Compound; Symmetry; Theory; Result
CsRb2; Fd-3m; r²SCAN; "modulus of rigidity 1 GPa; Young's modulus 3 GPa"
La2AcNi6B6C3; Fmmm; r²SCAN; formation enthalpy -0.4 eV per atom
MnCoNiGe(211); F-43m; r²SCAN; surface energy 1.9 J/m²
GeSi4C5; P63mc; r2SCAN+rVV10; "modulus of rigidity 192 GPa; Young's modulus 448 GPa"